| formula | case | functional | VBM depth below vacuum [eV] |
|---|---|---|---|
| CdGeCl6 | sheet | HSEsol | 8.70 |